Simulation summary

- MoSeTe [R3m], sheet, 3 layers: r2SCAN+D3(BJ) cleavage energy 0.52 J/m²
- Sb2SeTe2 [R3m], nanosheet, 2 layers thick: PET-OMat-S+D3(BJ) (machine-learned potential) cleavage energy 0.40 J/m²